DFT results

Within r²SCAN, Ca2Rh2B (C2/c) is found to have a Ca 3d partial density of states at the Fermi level per eV per Ca atom of 0.18, a Rh 4d partial density of states at the Fermi level per eV per Rh atom of 0.22 and a B 2p partial density of states at the Fermi level per eV per B atom of 0.29. monoclinic PtVGe (P21/m) was studied in r²SCAN, where its V 3d partial density of states at the Fermi level per eV per V atom equals 0.65, its Pt 5d partial density of states at the Fermi level per eV per Pt atom equals 0.23, its Ge 4s partial density of states at the Fermi level per eV per Ge atom equals 0.022 and its Ge 4p partial density of states at the Fermi level per eV per Ge atom equals 0.16.